Computed values

We ran r²SCAN+rVV10 on the (110) surface of Ni3Ti5 (No. 123) (film 10.5 angstroms in thickness) and found that its density of states within about 0.2 eV of the Fermi level is 1.067 states/eV per atom. When Bi2MgSr2 (No. 36) is calculated with HSE06, the calculated band gap is 0.99 eV. We ran PBEsol on a neutral vacant Y site in La2ScY (No. 8) (36-atom supercell) and found that its mean outward shift of the defect site's first shell of neighbours is -0.024 Å and its largest shift of a host atom is 0.105 Å. We ran r2SCAN on Rb replacing Ba in Ba2F2O2Pd (No. 139) (sublattice concentration 1/10) and found that its lattice constant a is 4.128 Å, its lattice constant c is 14.26 Å, its mean distance from the doped site to its 8 nearest neighbours is 2.886 Å and its change in volume per atom is 0.304 %. We ran LDA+U on Zn replacing Ga in Al5As2GaSb4 (No. 156) (sublattice concentration 1/4) (remark: doubtful) and found that its net spin moment of the cell is 0.000 μB and its largest spin moment on one atom is 0.000 μB. We ran OFR2 on a neutral vacant Ru site in PtRu (No. 166) (32-atom supercell) and found that its density of states within about 0.4 eV of the Fermi level is 1.307 states/eV per atom. When Al10HfNi2Sc (No. 139) is calculated with PBEsol, the volume is 15.9 Å³ per atom. We ran r²SCAN+rVV10 on the (001) surface of In5Rh2Zn (No. 84) (film 3.6 angstroms in thickness) and found that its calculated band gap is 0.00 eV. We ran HSEsol on the (010) surface of Mg2Ag3In (Cmmm) (20.8 Å film) and found that its density of states within about 0.2 eV of the Fermi level is 0.250 states/eV per atom. When Cu replacing Ni in Al9Ni2Sr (No. 191) (sublattice concentration 1/12) is calculated with PBEsol, the substitution energy is 1.56 eV. When MgNNi (No. 123) is calculated with PET-OMat-S (machine-learned potential), the bulk modulus is 132 GPa. We ran MACE-MPA-0 (machine-learned potential) on Re replacing Sr in cubic perovskite O3SrTi (sublattice concentration 1/8) (remark: doubtful: the cell's symmetry or starting geometry may have kept it from a lower structure) and found that its substitution energy is 11.08 eV. We ran SevenNet-0 (machine-learned potential) on Zn replacing Si (site 2 of 2) in 4H-CSi (No. 186) (sublattice concentration 1/16) and found that its substitution energy is 3.74 eV. When As replacing Sn in Al4Ca3Sn2 (No. 157) (sublattice concentration 1/6) is calculated with LDA, the density of states within about 0.4 eV of the Fermi level is 0.351 states/eV per atom. We ran PBEsol on the (111) surface of L12 Ir3U (film 11.6 angstroms in thickness) and found that its density of states within about 0.2 eV of the Fermi level is 1.165 states/eV per atom. We ran PBEsol on a neutral vacant As site (site 4 of 5) in Al8As5PSb2 (No. 8) (32-atom supercell) (remark: doubtful) and found that its net spin moment of the cell is 0.110 μB and its largest spin moment on one atom is 0.020 μB. We ran r²SCAN+SOC on the (100) surface of Zr3Se2 (I4/mmm) (7.3 Å film) (remark: doubtful: it includes the strain energy of another functional's geometry) and found that its surface energy is 1.64 J/m². We ran HSE06+D3 on a sheet of AlCl3 (R-3) (4 layers) and found that its ionization potential is 8.91 eV. We ran LDA on the (10-11) surface of Ge6Ni6Ti (No. 191) (film 3.8 angstroms in thickness) and found that its density of states within about 0.2 eV of the Fermi level is 0.961 states/eV per atom and its largest spin moment on one atom is 0.000 μB. We ran MACE-MPA-0+D3(BJ) (machine-learned potential) on the (010) surface of HfO8SiSn2 (No. 71) (film 9.8 angstroms in thickness) and found that its surface energy is 1.22 J/m². We ran r²SCAN+rVV10 on the (110) surface of AsCa2MgP (No. 36) (film 12.2 angstroms in thickness) and found that its ionization potential is 3.24 eV. We ran r2SCAN on V5Mo4 (I4/mmm) and found that its density of states within about 0.2 eV of the Fermi level is 0.912 states/eV per atom. When the (010) surface of Mg2O3Zn (No. 40) (film 11.9 angstroms in thickness) is calculated with PBEsol, the electron affinity is 3.52 eV. When a neutral vacant Ga site (site 1 of 2) in Ga3InN4 (No. 25) (32-atom supercell, elemental reference states) is calculated with HSE06 (remark: doubtful: it includes the strain energy of another functional's geometry), the defect formation energy is 7.68 eV. We ran HISS+SOC on the (001) surface of BRh2 (No. 58) (film 4.7 angstroms in thickness) and found that its density of states within about 0.2 eV of the Fermi level is 0.410 states/eV per atom. When Mn replacing In (site 1 of 2) in InSb (No. 63) (x_Mn = 16.7%) is calculated with r²SCAN+rVV10, the density of states within about 0.4 eV of the Fermi level is 0.364 states/eV per atom, the spin polarisation near the Fermi level is 2.43 %, the net spin moment of the cell is 4.76 μB and the largest spin moment on one atom is 4.639 μB. When BiInO3 (No. 161) is calculated with MACE-MPA-0 (machine-learned potential), the energy of formation is -1.54 eV per atom. When the (010) surface of Au3Sb2 (No. 55) (film 16.8 angstroms in thickness) is calculated with HSE06, the calculated band gap is 0.00 eV. We ran LDA on AgCu3Sr4Zn2 (No. 8) and found that its energy of formation is -0.10 eV per atom. When a (010)-oriented film of GeMn2Rh3 (thickness: approx. 13 Å, indexing: ordered cell) is calculated with HSE06, the net moment is 1.61 μB per atom. We ran HSE06 on FMoO4Sc (No. 12) and found that its calculated widest gap near the Fermi level is 5.330 eV and its calculated gap between filled and empty levels is 5.330 eV. When the (110) surface of C54 TiGe2 (Fddd) (4.3 Å film) is calculated with PBEsol, the work function is 3.98 eV.